Computed values

At the HSE06 level, PuOF<sub>2</sub> in C2/c shows a calculated E<sub>g</sub> (direct) of 2.77 eV.
According to r²SCAN+U, Co3(P2O7)2 in P-1 has a net magnetization of 0.00 Bohr magnetons per atom.
According to r²SCAN, the magnesium rhodium silicide Mg<sub>3</sub>Rh<sub>4</sub>Si in R-3m has a calculated band gap of 0.00 eV.
According to r²SCAN+rVV10, indium sulphide in Cmc2<sub>1</sub> has a 5s-projected electron count per In site in the occupied bands of 0.9, an occupied In 5s band center relative to the valence band maximum of -5.75 eV, a 5p-projected electron count per In site in the occupied bands of 1.5, a 3p-projected electron count per S site in the occupied bands of 4.6 and an occupied S 3p band center relative to the valence band maximum of -1.98 eV.
At the r²SCAN level, Sr6InSi2 in Immm shows a net magnetization of 0.18 Bohr magnetons per atom.
According to HSE06, CeCu6O8Cl in Fm-3m, cubic has a calculated band gap of 0.00 eV.
At the r²SCAN level, WNiRh in Imm2 shows an average Bader charge of W of 0.81 e, an average Bader charge of Ni of -0.20 e and an average Bader charge of Rh of -0.61 e.
At the r²SCAN level, the palladium telluride Pd<sub>5</sub>Te<sub>2</sub> in C2/c shows an electronic density of states at the Fermi level N(E<sub>F</sub>) of 0.37 per eV per atom.
According to r²SCAN+rVV10, C<sub>8</sub>H<sub>18</sub>N<sub>2</sub>O<sub>4</sub> in P-1 has a nearest-neighbour bond length d(H–N) of 1.06 Å, a nearest-neighbour bond length d(C–H) of 1.09 Å and a nearest-neighbour bond length d(C–O) of 1.26 Å.
At the r²SCAN level, the Zr-Ni-In compound ZrNiIn in Pmma shows a Re(ε) at 633 nm of 7.3 and an imaginary part of the relative permittivity at 633 nm of 24.
According to r²SCAN, the silver zinc fluoride AgZn<sub>2</sub>F<sub>6</sub> in C2/m has a main component V<sub>zz</sub> of the EFG tensor at Ag of 25.1 ×10²¹ V/m², a η<sub>Q</sub>(Ag) of 0.03, a main component V<sub>zz</sub> of the EFG tensor at Zn of -2.46 ×10²¹ V/m², a η<sub>Q</sub>(Zn) of 0.41, a size of the Zn NMR quadrupolar coupling C<sub>Q</sub> of 7.24 MHz and a highest ν<sub>NQR</sub>(Zn) of 2.11 MHz.
At the r²SCAN level, Ni2CuIn in Pmmn shows a reflectivity for light of wavelength 450 nm of 50 %, a reflectivity for light of wavelength 550 nm of 55 %, a reflectivity for light of wavelength 633 nm of 58 % and a reflectivity for light of wavelength 650 nm of 59 %.
According to r²SCAN+rVV10, KSm<sub>2</sub>Sb<sub>3</sub>Se<sub>8</sub> in Pnma has a V/N of 27.1 Å3/atom.
At the r²SCAN level, RbMgScBr6 in P-31c shows an E<sub>g</sub> (r2SCAN, no SOC) of 3.76 eV.
At the r²SCAN level, the Sc-Ir-Ga compound Sc<sub>11</sub>Ir<sub>4</sub>Ga<sub>9</sub> in Cmmm shows a 3d-projected electron count per Sc site in the occupied bands of 1.9, a barycentre of the filled part of the Sc 3d band referenced to the Fermi energy of -2.11 eV, a 5d-projected electron count per Ir site in the occupied bands of 8.0, a barycentre of the filled part of the Ir 5d band referenced to the Fermi energy of -2.93 eV, a 4s-projected electron count per Ga site in the occupied bands of 1.2 and a barycentre of the filled part of the Ga 4s band referenced to the Fermi energy of -6.56 eV.
At the r²SCAN shifted to the HSE06 gap level, KY(CN2)2 in Pbcn shows a n<sub>∞</sub> of 1.85, an ε<sub>inf</sub> of 3.42, a n at 589 nm of 1.90, a static electronic birefringence of 0.504, a birefringence at a wavelength of 589 nm of 0.556 and an Abbe's number of 25.
At the r²SCAN level, the Pd-Ag compound PdAg in P-6m2 shows an electronic density of states at the Fermi level N(E<sub>F</sub>) of 0.49 per eV per atom.
At the r²SCAN level, CaY<sub>2</sub>Si<sub>3</sub>O<sub>10</sub> in P-1 shows an elastic constant C<sub>11</sub> of 243 GPa, an elastic constant C<sub>12</sub> of 33.2 GPa, an elastic constant C<sub>13</sub> of 41.8 GPa, an elastic constant C<sub>22</sub> of 197 GPa, an elastic constant C<sub>23</sub> of 49.2 GPa and an elastic constant C<sub>33</sub> of 201 GPa.
According to r²SCAN, the strontium magnesium iridium oxide Sr<sub>3</sub>MgIr<sub>2</sub>O<sub>9</sub> in P-3m1 has a d(log moment)/d(log volume) of 0.26 and a hydrostatic bulk modulus of 159 GPa.
At the r²SCAN level, the La-Sc-In compound LaScIn<sub>6</sub> in P4/mmm shows a perceptual lightness L* of 87, a color coordinate a* of -1, a b* value of 5 and a chroma C* of 5.
At the r²SCAN+rVV10 level, W<sub>3</sub>MoTe<sub>2</sub>Se<sub>6</sub> in P-6m2 shows a formation enthalpy of -0.49 eV atom⁻¹.
According to r²SCAN, Cs3Ag2YF9 in P-3m1 has a net magnetization of 0.07 Bohr magnetons per atom.
At the r²SCAN+rVV10 level, IOF3 in P212121 shows a bulk modulus B of 18 GPa.
At the r²SCAN level, Ag2GeO2F2 in C2/m shows a formation enthalpy of -1.42 eV atom⁻¹.
According to r²SCAN, Ti2Ge3 in Cmce has a plasma frequency ω<sub>p</sub> of 2.43 eV, a root mean square (RMS) electron velocity on the Fermi surface of 2.97 ×10⁵ m/s, a resistivity–mean free path product (ρλ) of 27.1 ×10⁻¹⁶ Ω m², a ħω_p,min of 1.62 eV, a ħω_p (max) of 2.98 eV and a ρ<sub>0λ</sub> along the best axis of 18.4 ×10⁻¹⁶ Ω m².
According to r²SCAN, FeRuTe4 in P2/m, monoclinic has a K/G of 1.36, a longitudinal wave speed c<sub>L</sub> of 4.99 km s⁻¹, a shear wave velocity of 3.04 km s⁻¹, an average sound velocity of 3.36 km s⁻¹, a θ<sub>Debye</sub> of 355 K and a minimum phonon thermal conductivity of 0.78 W/(m·K).
According to r²SCAN, Rb5ThF9 in Cmc21, orthorhombic has an average Bader charge of Rb of 0.90 e, an average Bader charge of Th of 3.00 e and an average Bader charge of F of -0.83 e.
At the HSE06 level, C<sub>8</sub>H<sub>12</sub>Br<sub>2</sub>N<sub>5</sub>ORe in P-1 shows a calculated E<sub>g</sub> (direct) of 3.19 eV, a calculated E<sub>g</sub> (with SOC) of 3.08 eV and a calculated min. direct gap (incl. SOC) of 3.14 eV.
According to r²SCAN, La2Ir5B4 in Fmmm has an average Bader charge of La of 1.60 e, an average Bader charge of Ir of -0.65 e and an average Bader charge of B of 0.01 e.
At the r²SCAN level, the Ca-Pd-Pt-In compound CaPdPtIn<sub>5</sub> in Imm2 shows a calculated E<sub>g</sub> (with SOC) of 0.00 eV.
According to r²SCAN, the francium copper zirconium fluoride Fr<sub>2</sub>Cu<sub>3</sub>ZrF<sub>12</sub> in R-3m has an effective DOS N<sub>v</sub> (T = 300 K) of 5.1e+20 cm⁻³, an energy separation to the next valence band of the same spin of 0.03 eV and a splitting between the highest spin-up and highest spin-down valence states of 0.04 eV.
At the r²SCAN level, the Ba-Ag-Tl compound Ba<sub>3</sub>AgTl<sub>2</sub> in Cmmm shows an average Bader charge of Ba of 1.12 e, an average Bader charge of Ag of -1.17 e and an average Bader charge of Tl of -1.10 e.